DFT results

| compound | symmetry | method | remark | result |
|---|---|---|---|---|
| Ti5MnFe4 | P4/mmm | r2SCAN meta-GGA | - | real dielectric function ε1(633 nm) 18; Im(ε) at 633 nm 36 |
| Ca6InN5 | P6_3/mcm | r2SCAN meta-GGA | - | energy above the convex hull 70 meV atom⁻¹; cohesion energy 4.04 eV/atom; ρ 3.18 g/cc |
| BaSrIrGe | R3m | r²SCAN+rVV10 | metallic, and in good metals electrons carry most of the heat | bulk/shear modulus ratio 3.12; longitudinal wave velocity 2.57 km/s; shear wave velocity 1.22 km/s; mean sound velocity vm 1.37 km/s; Debye temperature θD 125 K; minimum lattice thermal conductivity 0.26 W/m-K |
| Cu3MnV4O14 | P1 | r²SCAN+U | - | shortest V–O distance 1.65 Å; shortest Cu–O distance 1.91 Å; shortest Mn–O distance 2.03 Å |